Computed values

Q: What does PBEsol + non-self-consistent spin-orbit coupling on rescaled r2SCAN geometries give for a suspended (100)-oriented film, 2.25 nm in thickness, of cubic HfN (Fm-3m) (10 atomic layers thick, [001] transport direction, T = 300 K) (remark: not checked against measurements)?
A: The ballistic conductance per width (Fermi level shifted by -0.2 eV) is 26.2 G₀/nm, the ballistic conductance per width (Fermi level shifted by -0.1 eV) is 26.4 G₀/nm, the ballistic conductance per width (Fermi level shifted by +0.1 eV) is 27.7 G₀/nm and the ballistic conductance per width (Fermi level shifted by +0.2 eV) is 27.6 G₀/nm.

Task: estimate the RPBE on rescaled r2SCAN geometries result for a suspended (111)-oriented film, 0.78 nm in thickness, of cubic OsAl (Pm-3m) (9 atomic layers, Al-terminated on both sides, T = 300 K, transport along [10-1]) (remark: not checked against measurements).
Answer: ballistic conductance per width 7.63 G₀/nm, ballistic conductance per cross-sectional area 0.750 ×10¹⁵ S/m², ratio to the bulk's ballistic conductance per area 0.563 and ratio to the bulk's conductivity (at the same constant relaxation time) 0.260

Task: estimate the RPBE on rescaled r2SCAN geometries result for a suspended (111)-oriented film, 1.78 nm in thickness, of cubic OsSi (Pm-3m) (21 atomic layers, Si-terminated on both sides, T = 300 K, transport along [10-1]) (remark: not checked against measurements).
Answer: ballistic conductance per width (Fermi level shifted by -0.2 eV) 13.4 G₀/nm, ballistic conductance per width (Fermi level shifted by -0.1 eV) 13.0 G₀/nm, ballistic conductance per width (Fermi level shifted by +0.1 eV) 9.19 G₀/nm and ballistic conductance per width (Fermi level shifted by +0.2 eV) 8.41 G₀/nm

Q: What does RPBE on rescaled r2SCAN geometries give for a free-standing 0.39 nm thick (111) film of TaC (Fm-3m) (3 atomic layers, both faces Ta-terminated, 300 K, current along [10-1]) (remark: not checked against measurements)?
A: The ballistic conductance per width is 4.77 G₀/nm, the ballistic conductance per cross-sectional area is 0.949 ×10¹⁵ S/m², the ratio to the bulk's ballistic conductance per area is 0.897 and the ratio to the bulk's conductivity (at the same constant relaxation time) is 0.322.

Q: What does PBEsol on rescaled r2SCAN geometries give for a free-standing 0.65 nm thick (111) film of Al2Sc (Fd-3m) (5 atomic layers, both faces Al-terminated and cut 1.64 Å above the next Sc layer, 300 K, current along [1-21]) (remark: not checked against measurements; very sensitive to the Fermi level)?
A: The ballistic conductance per width is 3.70 G₀/nm, the ballistic conductance per cross-sectional area is 0.440 ×10¹⁵ S/m², the ratio to the bulk's ballistic conductance per area is 0.804 and the ratio to the bulk's conductivity (at the same constant relaxation time) is 0.704.

Q: What does PBEsol on rescaled r2SCAN geometries give for a suspended (110)-oriented film, 0.62 nm in thickness, of cubic CoSi (P2_13) (12 atomic planes, Si termination top and bottom (cut 0.58 Å above the next Co/Si plane), top face with an ordered Cl layer of 3.7 nm⁻², 300 K, I ∥ [001]) (remark: not checked against measurements; functionals differ widely on its moments)?
A: The ballistic conductance per width (Fermi level shifted by -0.2 eV) is 2.57 G₀/nm, the ballistic conductance per width (Fermi level shifted by -0.1 eV) is 2.44 G₀/nm, the ballistic conductance per width (Fermi level shifted by +0.1 eV) is 3.01 G₀/nm and the ballistic conductance per width (Fermi level shifted by +0.2 eV) is 2.74 G₀/nm.

Task: estimate the PBEsol on rescaled r2SCAN geometries result for a suspended (110)-oriented film, 1.09 nm in thickness, of tetragonal Ru2Al3 (I4/mmm) (5 atomic layers thick, [1-10] transport direction, T = 300 K) (remark: not checked against measurements).
Answer: ballistic conductance per width 6.75 G₀/nm, ballistic conductance per cross-sectional area 0.481 ×10¹⁵ S/m², ratio to the bulk's ballistic conductance per area 0.929 and ratio to the bulk's conductivity (at the same constant relaxation time) 0.645

Q: What does PBEsol on rescaled r2SCAN geometries give for a suspended (010)-oriented film, 1.7 nm in thickness, of orthorhombic HfSi2 (Cmcm) ([100] transport at 300 K, 11 atomic layers, two Si-terminated surfaces with an as-cut outer Si–Hf interlayer distance of 2.10 Å) (remark: not checked against measurements)?
A: The ballistic conductance per width is 12.2 G₀/nm, the ballistic conductance per cross-sectional area is 0.557 ×10¹⁵ S/m², the ratio to the bulk's ballistic conductance per area is 1.49 and the ratio to the bulk's conductivity (at the same constant relaxation time) is 1.29.

Q: What does PBEsol on rescaled r2SCAN geometries give for a suspended (001)-oriented film, 1.83 nm in thickness, of orthorhombic ZrSi2 (Cmcm) (10 atomic layers thick, [1-10] transport direction, T = 300 K) (remark: not checked against measurements)?
A: The ballistic conductance per width (Fermi level shifted by -0.2 eV) is 6.43 G₀/nm, the ballistic conductance per width (Fermi level shifted by -0.1 eV) is 5.88 G₀/nm, the ballistic conductance per width (Fermi level shifted by +0.1 eV) is 2.62 G₀/nm and the ballistic conductance per width (Fermi level shifted by +0.2 eV) is 1.75 G₀/nm.

Q: What does PBEsol on rescaled r2SCAN geometries give for a suspended (100)-oriented film, 0.56 nm in thickness, of orthorhombic PdSi (Pnma) ([010] transport at 300 K, 8 atomic layers, two Si-terminated surfaces with an as-cut outer Si–Pd interlayer distance of 0.97 Å) (remark: not checked against measurements)?
A: The ballistic conductance per width is 3.62 G₀/nm, the ballistic conductance per cross-sectional area is 0.505 ×10¹⁵ S/m², the ratio to the bulk's ballistic conductance per area is 1.01 and the ratio to the bulk's conductivity (at the same constant relaxation time) is 0.578.

Task: estimate the PBEsol on rescaled r2SCAN geometries result for a suspended (101)-oriented film, 0.81 nm in thickness, of tetragonal Al3Hf (I4/mmm) (D0_22, 9-layer slab, both surfaces Al-terminated, cleavage plane 0.90 Å above the next Al plane, T = 300 K, transport along [1-1-1]) (remark: not checked against measurements; partly reconstructed from the ideal cut).
Answer: ballistic conductance per width (Fermi level shifted by -0.2 eV) 4.51 G₀/nm, ballistic conductance per width (Fermi level shifted by -0.1 eV) 3.80 G₀/nm, ballistic conductance per width (Fermi level shifted by +0.1 eV) 3.43 G₀/nm and ballistic conductance per width (Fermi level shifted by +0.2 eV) 3.83 G₀/nm

Q: What does RPBE on rescaled r2SCAN geometries give for a suspended (112)-oriented film, 1.75 nm in thickness, of tetragonal NbP (I4_1md) (16 atomic layers thick, inequivalent surfaces, Nb termination on top, current in the [11-1] direction at 300 K) (remark: not checked against measurements; functionals differ widely on its moments)?
A: The ballistic conductance per width is 2.40 G₀/nm, the ballistic conductance per cross-sectional area is 0.106 ×10¹⁵ S/m², the ratio to the bulk's ballistic conductance per area is 2.86 and the ratio to the bulk's conductivity (at the same constant relaxation time) is 1.56.

Q: What does RPBE on rescaled PBEsol geometries give for a suspended (0001)-oriented film, 1.19 nm in thickness, of hexagonal Co (P6_3/mmc) (6 layers of atoms, upper face decorated with ordered chlorine adatoms (9.6 nm⁻²), J ∥ [11-20], T = 300 K) (remark: not checked against measurements; the adsorbed atoms are so close that they probably repel and overlap)?
A: The ballistic conductance per width (Fermi level shifted by -0.2 eV) is 14.1 G₀/nm, the ballistic conductance per width (Fermi level shifted by -0.1 eV) is 13.9 G₀/nm, the ballistic conductance per width (Fermi level shifted by +0.1 eV) is 14.4 G₀/nm and the ballistic conductance per width (Fermi level shifted by +0.2 eV) is 15.5 G₀/nm.

Task: estimate the PBEsol on rescaled r2SCAN geometries result for a free-standing 0.84 nm thick (100) film of Cu3Al (Pmmn) (with the a axis shorter than b, 4 atomic layers, 300 K, current along [010]) (remark: not checked against measurements).
Answer: ballistic conductance per width 9.85 G₀/nm, ballistic conductance per cross-sectional area 0.913 ×10¹⁵ S/m², ratio to the bulk's ballistic conductance per area 0.951 and ratio to the bulk's conductivity (at the same constant relaxation time) 0.886

Q: What does PBEsol on rescaled r2SCAN geometries give for a suspended (100)-oriented film, 1.5 nm in thickness, of cubic Nb3Al (Pm-3n) (11-atomic-layer slab, Al/Nb termination on both surfaces, T = 300 K, transport along the higher-conductivity in-plane <100> direction) (remark: not checked against measurements; functionals differ widely on its moments)?
A: The ballistic conductance per width is 7.73 G₀/nm, the ballistic conductance per cross-sectional area is 0.404 ×10¹⁵ S/m², the ratio to the bulk's ballistic conductance per area is 0.417 and the ratio to the bulk's conductivity (at the same constant relaxation time) is 0.226.

Task: estimate the RPBE on rescaled r2SCAN geometries result for a suspended (111)-oriented film, 1.18 nm in thickness, of cubic Mo (Im-3m) (13 layers of atoms, upper face decorated with ordered hydrogen adatoms (5.8 nm⁻²), J ∥ [10-1], T = 300 K) (remark: not checked against measurements).
Answer: ballistic conductance per width 6.67 G₀/nm, ballistic conductance per cross-sectional area 0.434 ×10¹⁵ S/m², ratio to the bulk's ballistic conductance per area 0.371, ratio to the bulk's conductivity (at the same constant relaxation time) 0.107 and ratio to the clean film's ballistic conductance (along the same crystal direction) 0.859

Task: estimate the PBEsol + non-self-consistent spin-orbit coupling on rescaled r2SCAN geometries result for a suspended (0001)-oriented film, 4.02 nm in thickness, of hexagonal Re (P6_3/mmc) (18 atomic layers thick, [1-100] transport direction, T = 300 K) (remark: not checked against measurements; a lower magnetic state may have been missed).
Answer: ballistic conductance per width 49.0 G₀/nm, ballistic conductance per cross-sectional area 0.948 ×10¹⁵ S/m², ratio to the bulk's ballistic conductance per area 0.973 and ratio to the bulk's conductivity (at the same constant relaxation time) 0.959

Q: What does RPBE on rescaled r2SCAN geometries give for a suspended (11-20)-oriented film, 1.13 nm in thickness, of hexagonal MoP (P-6m2) (7 layers of atoms, upper face decorated with ordered nitrogen adatoms (5.6 nm⁻²), J ∥ [1-100], T = 300 K) (remark: not checked against measurements; functionals differ widely on its moments)?
A: The ballistic conductance per width is 4.19 G₀/nm, the ballistic conductance per cross-sectional area is 0.285 ×10¹⁵ S/m², the ratio to the bulk's ballistic conductance per area is 0.477 and the ratio to the bulk's conductivity (at the same constant relaxation time) is 0.149.

Task: estimate the RPBE on rescaled PBEsol geometries result for a free-standing 0.2 nm thick (111) film of Ni (Fm-3m) (1 atomic layer, 300 K, current along [10-1]) (remark: not checked against measurements).
Answer: ballistic conductance per width 7.14 G₀/nm, ballistic conductance per cross-sectional area 2.70 ×10¹⁵ S/m², ratio to the bulk's ballistic conductance per area 1.55, ratio to the bulk's conductivity (at the same constant relaxation time) 2.09 and share of the ballistic conductance in the majority spin channel 24 %

Task: estimate the RPBE on rescaled r2SCAN geometries result for a suspended (100)-oriented film, 2.98 nm in thickness, of cubic ZrN (Fm-3m) (13 atomic layers thick, [001] transport direction, T = 300 K) (remark: not checked against measurements).
Answer: ballistic conductance per width 36.6 G₀/nm, ballistic conductance per cross-sectional area 0.945 ×10¹⁵ S/m², ratio to the bulk's ballistic conductance per area 0.917 and ratio to the bulk's conductivity (at the same constant relaxation time) 0.838

Q: What does RPBE on rescaled r2SCAN geometries give for a suspended (112)-oriented film, 1.81 nm in thickness, of tetragonal NbAs (I4_1md) (16 atomic layers thick, inequivalent surfaces, Nb termination on top, current in the [11-1] direction at 300 K) (remark: not checked against measurements; functionals differ widely on its moments)?
A: The ballistic conductance per width is 3.56 G₀/nm, the ballistic conductance per cross-sectional area is 0.151 ×10¹⁵ S/m², the ratio to the bulk's ballistic conductance per area is 4.74, the ratio to the bulk's conductivity (at the same constant relaxation time) is 2.34 and the share of the ballistic conductance in the majority spin channel is 53 %.